{"compound": "Sc2AgGa3", "space_group": "Pmm2", "system": "at 12 GPa", "method": "BLYP", "volume [Å³ per atom]": 17.0}
{"compound": "KBiF₆", "space_group": "P312", "method": "DFT (PBEsol)", "volumetric mass density [g/cc]": 3.631, "mean NN distance [Å]": 2.094}
{"compound": "CsErS₂", "space_group": "R3̄m", "method": "DFT (r2SCAN)", "wavenumber of the lowest-lying optical phonon at the Brillouin zone centre (negative if imaginary) [cm-1]": 55.62}
{"compound": "Mg₂SnS₃O", "space_group": "Cm", "method": "r2SCAN+D3(BJ)", "volume [Å³ per atom]": 21.0}